{"compound": "Al2Ga7Y3", "space_group": "Cmmm", "method": "DFT-r2SCAN", "second-order elastic constant C11 [GPa]": 146, "second-order elastic constant C12 [GPa]": 55.8, "second-order elastic constant C13 [GPa]": 37.2, "second-order elastic constant C22 [GPa]": 136, "second-order elastic constant C23 [GPa]": 55.4, "second-order elastic constant C33 [GPa]": 118}